Relaxed structures from a DFT study of S on Si's site next to interstitial Cl in Si (Fd-3m)

They can include metastable forms and reference structures, such as a clean host or a free molecule. Learned potentials proposed many of the starting structures, and made any amorphous part.

A periodic cell (ClSSi255, net moment 1 μB), relaxed in r2SCAN:
257
Lattice="-10.8885 10.8885 10.8885 10.8885 -10.8885 10.8885 10.8885 10.8885 -10.8885" pbc="T T T"
Si 9.535 9.533 -9.531
Si 10.917 8.194 -8.17
Si 8.173 10.89 -8.168
Si 9.57 6.853 -6.801
Si 6.809 9.535 -6.805
Si 6.809 14.957 -6.807
Si 5.468 5.495 -5.42
Si 8.18 8.186 -5.441
Si 8.169 13.605 -5.443
Si 5.447 16.307 -5.441
Si 9.545 4.089 -4.071
Si 6.824 6.84 -4.064
Si 12.253 6.795 -4.09
Si 4.082 9.535 -4.078
Si 9.533 9.536 -4.077
Si 6.788 12.249 -4.099
Si 4.08 14.957 -4.079
Si 4.122 4.212 -3.965
Si 13.603 5.382 -2.774
Si 5.454 2.742 -2.698
Si 8.17 5.447 -2.717
Si 2.713 5.524 -2.656
Si 5.446 8.186 -2.707
Si 10.888 8.152 -2.726
Si 2.72 10.89 -2.715
Si 8.143 10.894 -2.744
Si 5.444 13.605 -2.718
Si 2.719 16.315 -2.718
Si 14.993 6.712 -1.456
Si 4.085 1.368 -1.356
Si 12.253 4.048 -1.377
Si 1.36 4.093 -1.36
Si 17.706 4.067 -1.368
Si 9.535 6.79 -1.353
Si 1.356 9.533 -1.353
Si 6.811 9.536 -1.354
Si 12.27 9.486 -1.371
Si 4.085 12.247 -1.355
Si 9.507 12.234 -1.381
Si 1.358 14.962 -1.356
Si 6.808 14.966 -1.358
Si 4.08 17.689 -1.368
Si 6.817 4.089 -1.343
Si 4.086 6.853 -1.317
Si 13.612 8.001 -0.106
Si 10.837 10.82 -0.05
Si 2.717 2.727 0
Si 8.158 2.702 0.006
Si 13.616 2.707 -0.005
Si 5.437 5.446 0.006
Si 10.872 5.377 -0.016
Si 16.337 5.42 -0.016
Si 2.717 8.194 0.029
Si 8.161 8.152 0
Si -0.007 10.89 0.007
Si 5.449 10.892 0.008
Si 2.723 13.609 0.003
Si 2.723 19.051 -0.004
Si 12.218 6.733 1.33
Si 4.071 -1.357 1.36
Si 9.524 -1.361 1.361
Si 14.976 -1.357 1.355
Si 6.794 1.348 1.363
Si 1.36 1.364 1.359
Si 12.247 1.355 1.359
Si 17.701 1.356 1.355
Si 9.51 4.048 1.366
Si -1.357 4.074 1.359
Si 4.078 4.081 1.364
Si 14.975 4.069 1.354
Si 1.359 6.805 1.365
Si 6.797 6.795 1.365
Si -1.365 9.524 1.365
Si 4.088 9.54 1.376
Si 9.517 9.486 1.382
Si 1.359 12.252 1.36
Si 6.811 12.254 1.362
Si -1.361 14.982 1.361
Si 4.086 14.972 1.36
Si 1.364 17.694 1.36
Si 5.43 -2.71 2.723
Si 10.888 -2.718 2.722
Si 16.338 -2.711 2.721
Si 2.719 0.007 2.721
Si 8.161 -0.005 2.725
Si 13.606 -0.003 2.718
Si 0.002 2.72 2.724
Si 5.423 2.702 2.722
Si 10.883 2.707 2.728
Si 16.335 2.713 2.717
Si -2.719 5.427 2.72
Si 2.72 5.444 2.725
Si 8.113 5.382 2.716
Si 13.597 5.416 2.709
Si 10.781 8.001 2.724
Si -0.005 8.162 2.724
Si 5.445 8.164 2.726
Si -2.716 10.892 2.728
Si 2.72 10.896 2.72
Si 8.168 10.88 2.718
Si -0.001 13.616 2.718
Si 5.449 13.614 2.722
Si 2.725 16.333 2.72
Si -2.657 16.413 2.714
Si 4.085 -4.085 4.083
Si 9.526 -4.074 4.082
Si 14.979 -4.065 4.091
Si 6.8 -1.361 4.087
Si 12.243 -1.357 4.089
Si 1.375 -1.349 4.088
Si -1.356 1.359 4.086
Si 4.072 1.355 4.089
Si 9.519 1.352 4.091
Si 14.963 1.359 4.075
Si 6.772 4.046 4.09
Si 1.359 4.084 4.086
Si 12.241 4.069 4.087
Si 9.431 6.712 4.106
Si -1.368 6.801 4.081
Si 4.083 6.804 4.085
Si 14.969 6.758 4.082
Si 12.17 9.301 4.099
Si 1.359 9.531 4.072
Si 6.808 9.524 4.085
Si 4.088 12.243 4.073
Si -1.357 12.257 4.086
Si 1.363 14.97 4.078
Si -3.966 15.1 4.122
Si 10.893 -5.433 5.443
Si 2.725 -2.725 5.446
Si 8.168 -2.719 5.445
Si 0.007 0.004 5.45
Si 5.439 -0.001 5.449
Si 16.322 0.002 5.434
Si 13.604 2.713 5.447
Si -0.005 5.445 5.444
Si 5.443 5.441 5.448
Si 10.871 5.42 5.449
Si -2.73 8.162 5.444
Si 2.722 8.179 5.431
Si 8.162 8.162 5.449
Si -0.002 10.883 5.438
Si 5.448 10.887 5.44
Si 2.721 13.59 5.424
Si 0.006 16.335 5.437
Si 13.609 -2.711 5.45
Si 10.876 -0.004 5.458
Si 2.721 2.725 5.45
Si 8.156 2.71 5.453
Si 13.635 8.111 5.468
Si -5.418 10.882 5.471
Si -2.699 13.63 5.455
Si 6.814 -4.082 6.803
Si 12.243 -4.064 6.812
Si 4.084 -1.365 6.809
Si 9.505 -1.355 6.826
Si 1.361 1.366 6.812
Si 6.791 1.359 6.819
Si 12.242 1.356 6.813
Si -1.359 4.078 6.809
Si 4.078 4.089 6.812
Si 9.519 4.067 6.818
Si -4.088 6.796 6.802
Si 1.354 6.829 6.783
Si 6.802 6.807 6.814
Si 12.239 6.779 6.815
Si -1.369 9.53 6.8
Si 4.086 9.527 6.801
Si 9.576 9.535 6.758
Si 1.363 12.236 6.795
Si 6.818 12.247 6.792
Si -4.068 12.272 6.821
Si 4.089 14.935 6.773
Si 2.718 5.483 8.138
Si 8.197 10.886 8.133
Si 8.17 -5.448 8.164
Si 5.449 -2.727 8.163
Si 10.878 -2.712 8.175
Si 2.717 -0.009 8.168
Si 8.132 -0.002 8.198
Si 0.002 2.722 8.176
Si 5.433 2.722 8.18
Si 10.879 2.71 8.179
Si -2.722 5.441 8.168
Si 8.163 5.441 8.171
Si -5.446 8.162 8.159
Si -0.006 8.173 8.161
Si 5.445 8.17 8.168
Si 10.894 8.168 8.157
Si -8.161 10.892 8.173
Si -2.719 10.893 8.171
Si 2.724 10.883 8.162
Si 0.005 13.591 8.159
Si 5.452 13.599 8.157
Si 9.52 -4.08 9.53
Si 4.061 1.36 9.539
Si 9.512 1.359 9.543
Si 1.362 4.132 9.495
Si 6.797 4.086 9.536
Si -1.365 6.813 9.525
Si 4.082 6.815 9.527
Si 9.529 6.808 9.521
Si -9.524 9.524 9.525
Si -4.089 9.53 9.52
Si 1.36 9.527 9.525
Si 6.826 9.534 9.506
Si -1.359 12.244 9.53
Si 4.09 12.241 9.52
Si 6.758 -1.354 9.577
Si 2.731 2.795 10.842
Si 8.178 -8.178 10.879
Si 10.883 -5.442 10.892
Si 8.156 -2.721 10.895
Si -2.713 2.722 10.891
Si 8.152 2.725 10.901
Si -5.445 5.445 10.884
Si 10.891 5.446 10.883
Si -0.002 5.458 10.887
Si 5.442 5.455 10.893
Si -2.728 8.173 10.884
Si 2.722 8.17 10.889
Si 8.174 8.176 10.879
Si -10.883 10.89 10.882
Si -5.452 10.883 10.887
Si -0.001 10.885 10.889
Si 5.457 10.885 10.877
Si 5.377 0.019 10.964
Si 1.021 1.664 11.91
Si 6.814 -4.11 12.24
Si 4.098 -1.587 12.171
Si -4.106 6.829 12.243
Si 6.812 6.825 12.244
Si 6.797 1.375 12.29
Si -1.394 4.132 12.251
Si 4.102 4.098 12.278
Si 1.362 6.812 12.252
S 2.119 -1.258 13.008
Si 5.467 -2.777 13.636
Si -0.047 2.795 13.62
Si -2.751 5.483 13.608
Si 2.731 5.462 13.62
Si 5.606 2.885 13.657
Cl 2.934 1.262 13.824
Si 6.806 -1.359 14.965
Si -1.351 1.36 14.951
Si -4.078 4.09 14.967
Si 1.388 4.098 14.992
Si 4.377 1.743 15.266
Si 0.074 0.019 16.266
Si -2.709 2.722 16.322
Si -5.441 5.441 16.333
Si 2.768 2.886 16.495
Si 4.076 -1.359 17.695
Si 1.401 1.375 17.686
Si -1.353 4.086 17.686
Si 0.012 2.725 19.041
Si -1.346 1.359 20.401
